Compound & Symmetry & System & Method & Result \\
\hline
Y3RhNi & P21/m & (010) surface, 11.8 Å film & HSE06 hybrid DFT & density of states within about 0.2 eV of the Fermi level 0.549 states/eV per atom \\
orthorhombic MoPt$_3$ & No. 47 & - & r2SCAN meta-GGA & density of states within about 0.2 eV of the Fermi level 0.683 states/eV per atom; mean Fermi velocity 5.614 10⁵ m/s \\